Simulation summary

At the ωB97X-D3(BJ) level, gaseous SnH2F2⁻ (doublet, anion of: difluorodihydridotin) shows a distance from central Sn to ligand H of 1.738 Å, a distance from central Sn to ligand F of 2.079 Å, a ∠F–Sn–F of 167 deg, an angle subtended at Sn by F and H of 94 deg and a ∠H–Sn–H of 109 deg.